DFT results

RPBE//rev-vdW-DF2 run on reaction of Ru(acac)3* with O* on Ru(101̄5) to give Ru(CH₃C(O)CHC(CH₂)O)(acac)2* and OH*, acac: acetylacetonate finished: activation barrier from reactants adsorbed at infinite separation = 1.95 eV